Calculated properties

| Compound | Case | Theory | Remark | Cu–N bond distance in the adsorbate [Å] |
|---|---|---|---|---|
| Cu(dmap)2 adsorbed on Al-terminated θ-CuAl2(001) precovered with 5.5 CH3 per nm² | 1.83 nm² cell, dmap: 1-dimethylamino-2-propoxide | rev-vdW-DF2 | the surface itself rearranges; the layer rearranges into a higher form than its reference, and a lower one may exist | 2.06 |